Calculated properties

Task: estimate the DFT-r2SCAN result for the (20-23) surface of Sc3SnN2 (space group P63/mmc).
Answer: surface energy γ 1.54 J m-2

Q: What does DFT-PBEsol give for a trigonal LaMg2Bi2(10-12) slab (space group P-3m1, No. 164)?
A: The surface energy γ is 0.48 J m-2.

Task: estimate the DFT-r2SCAN result for a cubic Hf2MoIr(311) slab (space group Fm-3m, No. 225).
Answer: surface energy γ 2.42 J m-2

Task: estimate the DFT-r2SCAN result for a tetragonal Ta5Ga3(110) slab (space group I4/mcm, No. 140).
Answer: surface energy γ 2.53 J m-2

Task: estimate the DFT-r2SCAN result for a hexagonal CdTa2N3(20-21) slab (space group P63/mcm, No. 193) (remark: perhaps lowered by a distortion).
Answer: surface energy γ 0.77 J m-2

Task: estimate the DFT-r2SCAN result for an orthorhombic PaVO5(001) slab (space group Pbcm, No. 57).
Answer: surface energy γ 0.88 J m-2

Task: estimate the r2SCAN+rVV10 result for the (310) surface of Ba4Bi3 (space group I-43d).
Answer: surface energy γ 0.57 J m-2

Q: What does DFT-r2SCAN give for a rhombohedral KCu3Te3(11-23) slab (space group R-3, No. 148)?
A: The surface energy γ is 0.23 J m-2.

Q: What does DFT-r2SCAN give for a tetragonal Ta5Sb4(120) slab (space group I4/m, No. 87) (remark: perhaps lowered by a distortion)?
A: The surface energy γ is 0.98 J m-2.

Task: estimate the DFT-r2SCAN result for the (3-2-12) surface of Sr6YAl(BO3)6 (space group R-3).
Answer: surface energy γ 1.01 J m-2

Task: estimate the r2SCAN+rVV10 result for a monoclinic Mg2HgSe3(13-3) slab (space group Cc, No. 9).
Answer: surface energy γ 0.52 J m-2

Task: estimate the DFT-r2SCAN result for a beta-VTeO4(110) slab (space group P21/c, No. 14).
Answer: surface energy γ 0.48 J m-2

Task: estimate the DFT-PBEsol result for an orthorhombic La5Bi4Se(010) slab (space group Immm, No. 71).
Answer: surface energy γ 0.52 J m-2

Task: estimate the r2SCAN+rVV10 result for an orthorhombic ZnSiN2(010) slab (space group Pna21, No. 33).
Answer: surface energy γ 2.48 J m-2

Task: estimate the DFT-r2SCAN result for an orthorhombic ThMnCo4(100) slab (space group Cmmm, No. 65).
Answer: surface energy γ 1.93 J m-2

Task: estimate the DFT-PBEsol result for the (010) surface of Li6Sr5 (space group Cmmm).
Answer: surface energy γ 0.41 J m-2

Task: estimate the r2SCAN+rVV10 result for an orthorhombic AgInSnS4(001) slab (space group Imma, No. 74).
Answer: surface energy γ 0.55 J m-2

Task: estimate the r2SCAN+rVV10 result for a triclinic ordered Ga0.5Al1.5O3(001) slab (space group P-1, No. 2).
Answer: surface energy γ 1.01 J m-2

Q: What does DFT-r2SCAN give for a tetragonal MgAg5Al2(321) slab (space group I4/mmm, No. 139)?
A: The surface energy γ is 1.03 J m-2.

Q: What does DFT-r2SCAN give for an orthorhombic Er3TlS(102) slab (space group Pnma, No. 62)?
A: The surface energy γ is 1.08 J m-2.

Task: estimate the DFT-r2SCAN result for an orthorhombic La2Pt3Ge(102) slab (space group Pmm2, No. 25).
Answer: surface energy γ 0.96 J m-2

Q: What does DFT-r2SCAN give for a rhombohedral Tb2CTe(10-14) slab (space group R-3m, No. 166)?
A: The surface energy γ is 0.60 J m-2.

Task: estimate the r2SCAN+U result for a 8H-BaMnO3(10-10) slab (space group P63/mmc, No. 194).
Answer: surface energy γ 0.82 J m-2

Q: What does DFT-r2SCAN give for the (111) surface of W (space group Pm-3n)?
A: The surface energy γ is 3.94 J m-2.
Experimentally, W (Im-3m) has a mean surface energy of 2.9 J/m² (crystal-vapour).